DFT-PBEsol predicts that MgMn₆Sn₆ (space group P6/mmm) (-1.5% (0001) biaxial strain) has a strain along the (0001) plane normal of 0.746 %.